Computed values

With r²SCAN, we obtain for diffusion of interstitial hydrogen in Ta2N in P-31m (at the highest-energy saddle point for 3D diffusion, H coordinated by 4 Ta and 3 N) a minimum H-Ta distance of 1.80 Å, a minimum H-N distance of 2.11 Å, a distance between the H atom and the closest Ta site of the perfect lattice of 1.74 Å and a site-to-site distance d for the H jump of 2.71 Å.
Calculations on an O atom (bonded to 1 In and 3 Zn; 3.18 Å from the defect) at interstitial H (charge +1; as a hydroxyl; nearest metals Zn at 2.2 Å, Zn at 2.3 Å, In at 2.7 Å, In at 2.8 Å and Zn at 2.9 Å) in amorphous In-Zn-O with In:Zn = 1:3 with HSE06 on r²SCAN geometries (remark: such values missed their lab check; a learned potential made the glass) yield a ¹⁷O quadrupole coupling C_Q (eQV_zz/h) of 1.91 MHz.
With optB86b-vdW on r²SCAN geometries, we obtain for a substitutional silver impurity in Ti in P6_3/mmc (remark: not checked against measurements) an Ag defect formation energy (reference: elemental bulk Ag) of 0.22 eV.
With scalar-relativistic r²SCAN, we obtain for the tantalum–rhenium neutral-atom pair in isolation (lowest state found, referenced to the free atoms) (remark: not checked against measurements) an interatomic potential at 1 Å of 262.6 eV.